First-principles data

Bi$_4$SiSe$_7$ [P$\bar{3}$m1], lithium at an interstitial site ($\mathrm{Li_{i}}$) / the study of a defect (r2SCAN+rVV10, against HSE06's band edges) / defect's formation energy in mid-gap, under the growth that favours it: 0.01 eV / interstitial's formation energy in mid-gap, from its element: -1.84 eV